Computed values

| compound | symmetry | system | method | remark | result |
|---|---|---|---|---|---|
| PdSn6 | P4/mmm | - | SOGGA | - | atomic volume 24.3 Å3/atom |
| Hg2Ge2PAs3 | C2 | under biaxial strain of -1% in the (001) plane | SG4 | - | atomic volume 23.9 Å3/atom |
| TiTaGe | P4/nmm | - | PET-OMat-S (machine-learned potential) | - | elastic tensor component C11 157.5 GPa; elastic tensor component C12 182.4 GPa; elastic tensor component C13 81.45 GPa; elastic tensor component C33 295.9 GPa; elastic tensor component C44 40.64 GPa |
| MgMnCu4Al2 | P4/mmm | - | GGA-PBEsol | not the ground state | calculated bandgap 0.00 eV |
| Pb2Cd3SeTe4 | Cm | - | r²SCAN | - | atomic volume 37.3 Å3/atom |
| Cd2Ge2PBi2As | P1 | ordering with P1 symmetry, 67% of pairs unlike | SevenNet-l3i5 (machine-learned potential) | doubtful: it relaxed to a cell whose proportions differ from the given one's by over 8% | atomic volume 29.8 Å3/atom |
| RuO2 | P4_2/mnm | +4.5% shear deformation between [100] and [001] | TPSS | - | reflectivity R(λ = 589 nm) 44.91 %; refractive index at 589 nm 0.621; optical extinction coefficient at a wavelength of 589 nm 1.372; refractive index at 193 nm 2.202; optical extinction coefficient at a wavelength of 193 nm 1.242 |
| ZrTiGeSi3 | C2 | +3.6% [001] uniaxial strain, lateral dimensions fixed | revTPSS | - | density of states within about 0.2 eV of the Fermi energy 0.379 states/eV per atom |